Calculated properties

We ran HISS on a Ba1 Ge2 Rh2(101) slab (I4/mmm) (slab thickness = 11.8 Å) and found that its N(E) within ~0.2 eV of E<sub>F</sub> is 0.397 states/eV per atom.
We ran EV93 on an Ir2 Ni1(010) slab (Immm) (slab thickness = 12.9 Å) and found that its N(E) within ~0.2 eV of E<sub>F</sub> is 1.301 states/eV per atom.
We ran HSEsol on SrCu2AsSb (P4/nmm) and found that its N(E) within ~0.2 eV of E<sub>F</sub> is 0.324 states/eV per atom.
When a Mo1 Nb2 Ti1(110) slab (F-43m) (slab thickness = 4.5 Å) is calculated with PBEsol, the N(E) within ~0.2 eV of E<sub>F</sub> is 1.468 states/eV per atom.
When a Cu1 Ga4 Ni2 Y1(10-10) slab (R-3m) (slab thickness = 5.8 Å) is calculated with r²SCAN, the N(E) within ~0.2 eV of E<sub>F</sub> is 0.417 states/eV per atom.
When a Ga2 Ti1 Zr2(100) slab (P4/mbm) (slab thickness = 10.5 Å) is calculated with HSE06, the N(E) within ~0.2 eV of E<sub>F</sub> is 0.431 states/eV per atom, the degree of spin polarisation around E<sub>F</sub> is 11.28 % and the largest on-site spin moment is 1.337 Bohr magnetons.
When Ca5 La1 N4 (C2/m) is calculated with HSE06, the N(E) within ~0.2 eV of E<sub>F</sub> is 0.128 states/eV per atom.
When Co3 Ga2 V1 (P4/mmm) is calculated with PBEsol, the N(E) within ~0.2 eV of E<sub>F</sub> is 0.731 states/eV per atom.
When a Co2 Mo1 Rh1(11-20) slab (P3m1) (slab thickness = 8.0 Å) is calculated with HSE06, the N(E) within ~0.2 eV of E<sub>F</sub> is 0.438 states/eV per atom, the degree of spin polarisation around E<sub>F</sub> is 12.02 % and the largest on-site spin moment is 2.254 Bohr magnetons.
We ran SG4 on a thin film exposing the (100) face of Mo1 Ta7 (≈9-Å-thick layer, film plane {110} in the underlying cubic frame) and found that its N(E) within ~0.2 eV of E<sub>F</sub> is 1.106 states/eV per atom.
We ran HISS on the (10-10) surface of Ba2MgSn6 (P-3m1) (12.0 Å film) (remark: doubtful) and found that its N(E) within ~0.2 eV of E<sub>F</sub> is 0.300 states/eV per atom.
We ran PBEsol on a Cu2 Ni1 Rh1(100) slab (I-4m2) (slab thickness = 3.6 Å) and found that its N(E) within ~0.2 eV of E<sub>F</sub> is 1.196 states/eV per atom, its degree of spin polarisation around E<sub>F</sub> is -37.92 % and its largest on-site spin moment is 0.479 Bohr magnetons.
We ran TM on Ba1 Cu1 Pd1 Sb2 (P4/nmm) (remark: doubtful) and found that its N(E) within ~0.2 eV of E<sub>F</sub> is 0.368 states/eV per atom.
When an In1 Zn5 Zr6(001) slab (Immm) (slab thickness = 13.1 Å) is calculated with PBEsol, the N(E) within ~0.2 eV of E<sub>F</sub> is 0.931 states/eV per atom.
We ran r2SCAN+rVV10 on a Ca1 Ni1 Sr1 Zn1(11-20) slab (R3m) (slab thickness = 6.3 Å) and found that its N(E) within ~0.2 eV of E<sub>F</sub> is 0.687 states/eV per atom.
When a Ga3 Pt2 Sc3(10-10) slab (P-62m) (slab thickness = 6.1 Å) is calculated with HSE06 (remark: doubtful), the N(E) within ~0.2 eV of E<sub>F</sub> is 0.551 states/eV per atom.
When Ga1 Mg1 (P-6m2) is calculated with r2SCAN+SOC, the N(E) within ~0.2 eV of E<sub>F</sub> is 0.342 states/eV per atom and the avg. Fermi velocity v<sub>F</sub> is 12.76 10⁵ m/s.
When a Cu1 Sb1 Ti1(001) slab (I4/mmm) (slab thickness = 6.7 Å) is calculated with r²SCAN, the N(E) within ~0.2 eV of E<sub>F</sub> is 0.806 states/eV per atom.
We ran PBEsol on a Ga3 Nb4 V1(101) slab (I4/mcm) (slab thickness = 11.1 Å) and found that its N(E) within ~0.2 eV of E<sub>F</sub> is 0.893 states/eV per atom.
We ran r²SCAN on an Au2 Cu13(001) slab (P-1) (slab thickness = 11.0 Å) and found that its N(E) within ~0.2 eV of E<sub>F</sub> is 0.312 states/eV per atom.
When an Ag1 Bi2 Pt1(10-10) slab (P-3m1) (slab thickness = 11.5 Å) is calculated with BLYP, the N(E) within ~0.2 eV of E<sub>F</sub> is 0.438 states/eV per atom.
We ran optB88-vdW on the (100) surface of CaNi4Sb2 (P42/mnm) (11.3 Å film) and found that its N(E) within ~0.2 eV of E<sub>F</sub> is 0.875 states/eV per atom.
We ran PBEsol on the (110) surface of Fe8Co (I4/mmm) (11.9 Å film) and found that its N(E) within ~0.2 eV of E<sub>F</sub> is 0.899 states/eV per atom, its degree of spin polarisation around E<sub>F</sub> is 6.25 % and its largest on-site spin moment is 2.637 Bohr magnetons.
We ran HSE06 on C40 vanadium disilicide and found that its N(E) within ~0.2 eV of E<sub>F</sub> is 0.376 states/eV per atom.
When an Au4 Ba3 Cu2(010) slab (C2/m) (slab thickness = 6.9 Å) is calculated with PBEsol, the N(E) within ~0.2 eV of E<sub>F</sub> is 0.374 states/eV per atom.
We ran r2SCAN-L on a sheet of VMoNbS6 (Cm) (2 layers) and found that its N(E) within ~0.2 eV of E<sub>F</sub> is 0.402 states/eV per atom.
When a B2 Nb3(101) slab (P4/mbm) (slab thickness = 4.3 Å) is calculated with r2SCAN+SOC, the N(E) within ~0.2 eV of E<sub>F</sub> is 0.620 states/eV per atom.
We ran SOGGA on the (10-10) surface of ScHf2N3 (P-3m1) (13.7 Å film) and found that its N(E) within ~0.2 eV of E<sub>F</sub> is 0.304 states/eV per atom.
We ran r²SCAN on a thin film exposing the (11-20) face of La1 Pd2 Sb2 Zr1 (around 9 Å in thickness, indices relative to the ordered structure's axes) and found that its N(E) within ~0.2 eV of E<sub>F</sub> is 0.660 states/eV per atom.
When a (110) film of AuCu2Zn (about 9 Å thick ({101} on the underlying tetragonal axes), with Ag for the outermost Au) is calculated with PBEsol (remark: doubtful), the N(E) within ~0.2 eV of E<sub>F</sub> is 0.312 states/eV per atom.
When AuCd-type MoPt is calculated with LDA, the N(E) within ~0.2 eV of E<sub>F</sub> is 0.733 states/eV per atom and the avg. Fermi velocity v<sub>F</sub> is 3.699 10⁵ m/s.
When Co1 Hf1 In1 Ir1 (F-43m) is calculated with PBEsol, the N(E) within ~0.2 eV of E<sub>F</sub> is 0.366 states/eV per atom, the avg. Fermi velocity v<sub>F</sub> is 4.188 10⁵ m/s, the degree of spin polarisation around E<sub>F</sub> is 63.24 %, the isotropic shear modulus μ (Hill approximation) is 72.73 GPa, the E<sub>VRH</sub> is 193.9 GPa and the elastic stiffness constant C<sub>11</sub> is 251.9 GPa.